Calculated properties

ωB97M-V/SMD//B3LYP-D4 with no outer waters gives [SiF2(OH)2] (solvent: water) (tetrahedral shape, 2S + 1 = 1) a Si-F bond order (Wiberg) of 0.64 and a Wiberg bond order of the Si–hydroxide bond of 0.80.